Compound  Symmetry  Case  Method  Remark  Result
Ag3LaZr2  P4/mmm  -  SevenNet-l3i5 (machine-learned potential)  -  Hill shear modulus 13.34 GPa; E_VRH 37.83 GPa; elastic stiffness coefficient c11 81.15 GPa; elastic stiffness coefficient c12 79.08 GPa; elastic stiffness coefficient c13 67.70 GPa; elastic stiffness coefficient c33 99.12 GPa
HfSn2S5Se  Cm  -  vdW-DF-cx  doubtful: it includes the strain energy of another functional's geometry  formation enthalpy -0.9 eV/atom
K2AcBiTe4  P2/m  -  PBEsol  -  formation enthalpy -1.0 eV/atom
SrIn  Pm-3m  -  LDA  -  calculated band gap 0.0 eV
HfTa2CrC3  R3m  -  MS0  -  electronic density of states near the Fermi level (within about 0.2 eV) 0.328 states/eV per atom; spin polarization near E_F -63.59 %; maximum spin magnetic moment on a single atom 1.979 Bohr magnetons
RuFe3Al4  P4/mmm  -  r²SCAN  doubtful: it relaxed to a cell whose proportions differ from the given one's by over 8%  magnetic moment 0.7 μB per atom
TiWCSi  R3m  (0001) in-plane biaxial strain of +2.4%  PBEsol  -  electronic density of states near the Fermi level (within about 0.2 eV) 0.674 states/eV per atom; mean Fermi speed 3.698 10⁵ m/s; E_strained − E_unstrained 9.557 meV per atom; avg. in-plane stress (+ = tension) 5.141 GPa
In3Ga2P2Bi3  R3m  -  r²SCAN  -  electronic density of states near the Fermi level (within about 0.2 eV) 0.116 states/eV per atom